First-principles data

Q: What does HSE06 give for the (11-20) surface of MgVN$_{2}$ (R-3m) (d$_{slab}$ = 8.7 Å)?
A: The net moment is 0.2 μB per atom.

Task: estimate the PBEsol result for LaCu$_{2}$GaGe (P4/nmm).
Answer: theoretical band gap 0.0 eV

Task: estimate the r2SCAN result for the (010) surface of InGaS$_{2}$ (P2$_{1}$/m) (d$_{slab}$ = 11.0 Å).
Answer: surface energy 0.3 J/m²

Task: estimate the MACE-MPA-0 (machine-learned potential) result for Ca2MnBiO6 (C2/m).
Answer: volume 13 Å³ per atom

Task: estimate the WC result for Fe$_{4}$Si$_{5}$Ge$_{3}$ (C2) (remark: doubtful: it includes the strain energy of another functional's geometry).
Answer: energy of mixing from FeGe2 and FeSi2 in the P42/mnm structure 15.15 meV/atom

Task: estimate the r2SCAN result for the (10-10) surface of InGeBr$_{3}$ (R-3) (d$_{slab}$ = 8.4 Å) (remark: doubtful: it includes the strain energy of another functional's geometry).
Answer: surface energy 0.0 J/m²

Task: estimate the PBEsol result for a (010) film of MgPdF4 (about 13 Å thick ({110} on the underlying tetragonal axes), with Br for the outermost F).
Answer: work function 6.7 eV

Q: What does r2SCAN give for MgCd$_{2}$SSe$_{2}$ (P3m1)?
A: The lattice constant a is 3.915 Å and the lattice constant c is 9.608 Å.

Task: estimate the HSE06 result for Ni substituting for Si in SiTe (R-3m) (1 in 14) (remark: doubtful: it includes the strain energy of another functional's geometry).
Answer: substitution energy 0.1 eV

Task: estimate the vdW-DF2 result for TiCoGe$_{2}$ (P4/nmm).
Answer: density of states within about 0.4 eV of the Fermi level 0.643 states/eV per atom

Task: estimate the PBEsol result for a neutral Sn vacancy (site 2 of 4) in AuCu3Sn4 (P-3m1) (48-atom cell, from the pure elements).
Answer: defect formation energy 1.9 eV

Task: estimate the optB88-vdW result for Al substituting for Ga in LaPdGa (P-6m2) (1 in 12).
Answer: density of states within about 0.4 eV of the Fermi level 0.768 states/eV per atom